First-principles data

formula  symmetry  theory  specific isochoric heat capacity c_v at T = 298 K [kJ/(kg K)]
Sr2O(CN2)  R-3m  r²SCAN  0.496
SrMgTe2  R-3m  r2SCAN+rVV10  0.264
PuPO4  P21/c  r²SCAN  0.299
cubic BaSnO3  Pm-3m  r²SCAN  0.339
orthorhombic YMnO3  Pnma  r2SCAN+U  0.510
BaBi2O4  C2/m  r2SCAN+rVV10  0.241
Y3RhO6  R-3  r²SCAN  0.423
PdS2O7  P21/c  r²SCAN  0.568
CsC4O3SF9  P21  r2SCAN+rVV10  0.647
CaMg3Si4O12  C2  r²SCAN  0.779
Rb2Zn(H2P2O7)2·2H2O  P-1  r²SCAN  0.687
AgMgZnF6  C2/c  r²SCAN  0.616
Ba3TiSn2O9  P-3m1  r²SCAN  0.365
NaMnVO4  Pnma  r2SCAN+U  0.700
Fe(SO4)F  C2/c  r2SCAN+U  0.686
SrLaAl3O7  Cmm2  r²SCAN  0.509
Sr2SnO4  Pbam  r²SCAN  0.404
MnSO3  R-3  r2SCAN+U  0.667
Ba2OSe  Pnma  r2SCAN+rVV10  0.256
2H-CuAlO2  -  r²SCAN  0.571
Cd3BeTe4  P-43m  r2SCAN+rVV10  0.221
C4H4BrN2NaO3  C2/c  r2SCAN+rVV10  0.777
InCrF6  R-3  r2SCAN+U  0.582
SrZnPF  P4/nmm  r²SCAN  0.452
CaZnP  C2/m  r²SCAN  0.509
NiSO4  Cmcm  r2SCAN+U  0.620
Na2CoGeO4  Pmn21  r2SCAN+U  0.646
BaSrAg2Se2F2  P4mm  r²SCAN  0.300
AuOF  R-3  r²SCAN  0.252
Ba4Cu2O7  P21/c  r²SCAN  0.352
NaTm(SO4)2  P21/m  r²SCAN  0.513
CsY(SeO3)Cl2  P21/c  r2SCAN+rVV10  0.402